Li2PbSSe2 [Cmc2_1] by PBE0-1/3 -> Θ_D (elastic) 189.9 K
KLiCu2Br4 [I222], +1% uniaxial deformation along [010], cell otherwise fixed by HISS -> softest optical mode frequency at q = 0 (negative if unstable) 31.05 cm-1
rubidium orthovanadate (Rb3VO4) [P-43m] by GGA-PBEsol -> volume 22.2 Å³ per atom
KBaP [F-43m] by GGA-PBEsol (remark: doubtful) -> mean high-frequency relative permittivity 6.180, n_∞ (orientational average) 2.486
TaVCu6Zn4 [I4/mmm], 5 GPa by GGA-PBEsol -> DOS near E_F (about ±0.4 eV) 0.477 states/eV per atom
HfCo2Cu [P4/mmm] by MACE-MPA-0 (machine-learned potential) (remark: without LO-TO splitting) -> highest-frequency Γ mode without LO–TO splitting 222 cm-1
YRu2SiP [I4mm] by HISS -> C33 296.1 GPa, C44 111.6 GPa, isotropic Poisson ratio (VRH) 0.229, speed of sound (longitudinal, polycrystalline) 6.893 km s⁻¹, polycrystalline transverse sound velocity 4.085 km s⁻¹, Θ_D (elastic) 538.8 K
Ti3InSi2 [P4/mmm] by LDA -> volume 15.1 Å³ per atom
PtNi2Ga3 [P4/mmm] by BEEF-vdW -> formation energy -0.38 eV atom⁻¹
scandium tantalate (ScTaO4) [I4_1/a] by MACE-MPA-0 (machine-learned potential) (remark: without LO-TO splitting) -> highest-frequency Γ mode without LO–TO splitting 780 cm-1
CsLi2Cl2I [P2_1/m] by vdW-DF-cx -> calculated E_g (direct) 4.916 eV
InAl3Ga3P4Sb3 [Cm] by HSE -> calculated E_g (direct) 0.979 eV
Hg2Zn3STe4 [R3m] by PET-OMAD-S+D3(BJ) (machine-learned potential) -> B_0 52 GPa
CuAl3N2S2 [P-4m2] by GGA-PBEsol -> volume 13.8 Å³ per atom
SrMgZn2Ga2 [P-3m1] by PET-OMAD-S (machine-learned potential) -> VRH shear modulus G 28.56 GPa, aggregate Young's modulus Y (VRH) 71.70 GPa, C11 105.9 GPa, C12 38.22 GPa, C13 21.86 GPa, C33 74.62 GPa
Na2BiInTe4 [P2/m] by MACE-MPA-0 (machine-learned potential) -> volume 32.4 Å³ per atom
CaH2CdO2Cl2 [P3m1] by HSE -> effective mass of electrons 0.47 m_0
Ti3TaC2 [R-3m] by r²SCAN -> volume 13.4 Å³ per atom
Ag4CaBi2 [R-3m] by r²SCAN -> volume 23.4 Å³ per atom
Sr2MgAu [R3m] by r²SCAN -> mass density 4.396 g/cm^3, average distance from each atom to its closest neighbor 3.066 Å, a-axis lattice constant 4.658 Å, lattice constant c 23.91 Å, ⟨d⟩ from the Au site to its 3 NNs 2.689 Å
potassium azide (KN3) [P4/mmm] by PET-MAD-S 1.6 (machine-learned potential) -> softest optical mode frequency at q = 0 (negative if unstable) 97.86 cm-1
Ta2TiMo3 [P4/mmm] by r²SCAN -> volume 16.4 Å³ per atom
Pd2Si [Fm-3m] by HISS -> calculated band gap E_g 0.00 eV [expt.: Pd2Si (P-62m): band gap 0 eV (a metal, no gap)]
cuprite (copper(I) oxide), +1.5% axial strain in the [111] direction by r²SCAN -> softest optical mode frequency at q = 0 (negative if unstable) 71.24 cm-1
Co3InC [Pm-3m] by r²SCAN (remark: doubtful: the cells may be in different spin or electronic states, so their differences needn't come from the stated change) -> DOS near E_F (about ±0.4 eV) 0.810 states/eV per atom, frequency of the highest optical mode at Γ in the computed cell 699.8 cm-1
BaSrW2O8 [I-4] by HSE -> volume 15.9 Å³ per atom
TaIrRhZn [I-4m2] by HSE -> Θ_D (elastic) 364.2 K
potassium metagallate (KGaO2) [Pna2_1] by MACE-MPA-0+D3(BJ) (machine-learned potential) -> VRH shear modulus G 29.23 GPa, aggregate Young's modulus Y (VRH) 75.73 GPa, isotropic Poisson ratio (VRH) 0.296, speed of sound (longitudinal, polycrystalline) 5.185 km s⁻¹, polycrystalline transverse sound velocity 2.793 km s⁻¹, Θ_D (elastic) 371.5 K
BiAsO4 [I41/a], -1% biaxial strain in the (110) plane by HSE -> calculated band gap E_g 4.35 eV
AlSCl [P3m1], +1.5% axial strain in the [1-100] direction by revTPSS -> calculated E_g (direct) 4.103 eV
CdSnAs2 [P-4m2] by HSE -> calculated band gap E_g 0.00 eV [expt.: CdSnAs2 (chalcopyrite, I-42d): band gap 0.26 eV]
Hg3Pb2Se5 [R3m] by r²SCAN (remark: without LO-TO splitting) -> highest-frequency Γ mode without LO–TO splitting 172 cm-1